- monoclinic ZnHgBe2S4(010) surface (Cm, no. 8), t_film = 9.2 Å: HSE06 ionization energy 6.49 eV
- CrAsSe (P213), (001) surface, 9.0 Å film: r2SCAN ionization energy 5.08 eV
- Zr3Hf2S7Se3, Sn incorporated on the Hf sublattice (next to 2 S and 4 Se) in a sheet, sublattice concentration 1/4: r2SCAN ionization energy 6.42 eV
- CoCl3, neutral Co vacancy defect in a sheet, 32 atoms/cell: r2SCAN ionization energy 7.27 eV
- Sn2PtSe6 (P-31m), sheet, 4 layers: HSEsol ionization energy 6.35 eV
- Zn2SrAs2, (100) thin film, approximately 8 Å thick, indexed in the ordered unit cell, with P on the outermost As sites: r2SCAN ionization energy 3.68 eV
- HfZrSSe3 (Cm), sheet, 1 layer: HISS ionization energy 6.65 eV
- rhombohedral BiSbSeTe2 (R3m, no. 160), two-dimensional (2D) nanosheet, N = 2 layers: HSE06 (remark: doubtful) ionization energy 5.37 eV